Computed values

When Pt3AgIn2 in P4/mmm, #123 is calculated with r2SCAN, the refractive index n (λ = 193 nm) is 1.735 and the extinction coefficient κ (λ = 193 nm) is 1.981. When CrAg3Se4 in P-43m, #215 is calculated with TASK, the computed VBM–CBM gap is 0.0 eV.